{"formula": "chalcopyrite AlCuSe2", "lab value": "density = 4.7 g/cm³ (chalcopyrite)", "xc": "r2SCAN meta-GGA", "crystallographic density Dx [g/cm3]": 4.77, "energy relative to competing phases [meV per atom]": -37, "cohesive energy (E_coh) [eV per atom]": 3.89}
{"formula": "F6HfV", "sg": "Fm-3m, No. 225", "xc": "r2SCAN meta-GGA", "crystallographic density Dx [g/cm3]": 4.26, "energy relative to competing phases [meV per atom]": 3, "cohesive energy (E_coh) [eV per atom]": 5.73}
{"formula": "La2SnS5", "sg": "Pbam", "xc": "r2SCAN+rVV10", "crystallographic density Dx [g/cm3]": 5.14, "energy relative to competing phases [meV per atom]": -30, "cohesive energy (E_coh) [eV per atom]": 5.24}
{"formula": "Fe2Ga", "sg": "Pnma, No. 62", "xc": "r2SCAN meta-GGA", "crystallographic density Dx [g/cm3]": 8.08, "energy relative to competing phases [meV per atom]": 26, "cohesive energy (E_coh) [eV per atom]": 4.15, "D(EF) [per eV per atom]": 0.41}